DFT results

clean β-Ga2O3 (010) surface, ordered monolayer of the phosphonic acid C10H6F17O3P (R-PO(OH)2 → RPO3H* + H*, R = 1H,1H,2H,2H-perfluorodecyl, H* on a surface anion), 1.46 molecules per nm², 1 per cell
functional: rev-vdW-DF2
remark: this kind of calculation missed its lab check; such tilts were far too large; protons moved, so the layer isn't quite the equation's product
tilt of the tails from the surface normal: 75 degrees

bare Al(111) substrate, ordered monolayer of the thiol C12H23F3S (R-SH → RS* + ½ H2, R = 12,12,12-trifluorododecyl), 3.63 molecules per nm², 1 per cell
functional: rev-vdW-DF2
remark: this kind of calculation missed its lab check; such tilts were far too large
tilt of the tails from the surface normal: 48 degrees